Computed values

YMnCrO6 (P-31c, #163)
functional: r2SCAN+U shifted to the HSE06 gap
calculated blueshift of the absorption onset from the bandgap: 0.05 eV
optical absorption edge at 10 μm⁻¹ (direct transitions only): 2.04 eV
direct-transition absorption coefficient α(589 nm): 19 per μm
ideal solar cell efficiency for a 0.5 μm thick absorber with direct absorption only: 24.0 %